Calculated properties

elementary step cyclo-C5* → CCCCC* on the Ir(211) surface, ring-C5: a ring of bare carbon atoms
functional: harmonic transition-state theory on r2SCAN+rVV10//rev-vdW-DF2
remark: the same calculation in rev-vdW-DF2 missed its lab check on barriers
log10 of the forward rate constant in s⁻¹ at 200 °C: 7.0
log10 of the forward rate constant in s⁻¹ at 300 °C: 8.1
log10 of the forward rate constant in s⁻¹ at 400 °C: 8.9
300 °C reverse rate constant, log10(k/s⁻¹): -6.1

bare wurtzite ZnO(10-10), reaction Zn* + 2 HCl(g) + CH3CN(g) → Zn vacancy holding 2 H + ZnCl2(CH3CN)(g) at a top Zn atom (originally bonded to 3 O), 1.34 nm² cell
functional: RPBE//r2SCAN+rVV10
remark: not checked against measurements
energy change of the overall reaction per etched atom: -1.96 eV